First-principles data

Formula & Space group & Case & Theory & Remark & Result \\
\hline
WIr2Al8 & Immm & - & r2SCAN & - & enthalpy of formation -0.57 eV atom⁻¹ \\
half-Heusler lithium magnesium nitride & - & (1 1 0) facet, 8.8 Å thin film & LDA & - & electron affinity 2.97 eV \\
Ru$_6$RhAl$_7$ & P4/mmm & Mn-for-Ru substitution (site 3 of 3), Mn doping level: 16.7% & r2SCAN & - & N(E) within ~0.4 eV of E$_F$ 0.597 states/eV per atom; spin polarization near the Fermi level -7.84 %; M$_{tot}$ per cell 2.998 μB; largest local magnetic moment (spin contribution) 3.180 μB \\
ZnBF$_5$ & C2/c & Au-for-Zn substitution, 1 of 4 replaced & r2SCAN+D4 & - & computed largest energy gap near the Fermi level 3.275 eV; computed ε(lowest unoccupied) − ε(highest occupied) 1.356 eV \\
RhNiSi2 & P4mm & Sb substituting for Si (next to 4 Ni, 2 Rh and 4 Si), 1 in 16 & SG4 & - & N(E) within ~0.4 eV of E$_F$ 0.345 states/eV per atom \\
Hf$_4$VC$_5$ & - & thin film exposing the (001) face, thickness ≈ 11 Å, indexed as {100} in the underlying cubic cell, Si substituted for the outermost C & PBEsol & - & work function Φ 4.32 eV \\
IrGa$_4$Al & I4/mcm & Li-for-Ga substitution, 1 of 16 replaced & PBEsol & - & N(E) within ~0.4 eV of E$_F$ 0.366 states/eV per atom \\
KNaTaNbO$_6$ & Pmmm & - & r2SCAN & doubtful & hole effective mass m$_h$* harmonically averaged over directions 1.530 m0 \\